First-principles data

NaSnN (space group P6_3mc) by an optimally tuned hybrid with spin-orbit coupling -> theoretical E_g 1.77 eV